Computed values

When zinc-blende ZnS (F-43m) (+2.4% biaxial strain in the (001) plane, other dimensions held) is calculated with DFT (r2SCAN), the hole mass (harmonic mean over directions) is 0.388 m_e. When unstrained ZnS (zincblende, F-43m) is measured, the hole mass is 0.59 m_e (300 K). We ran DFT (r2SCAN) on GaAl3O6 (R3) and found that its hole mass (harmonic mean over directions) is 1.791 m_e.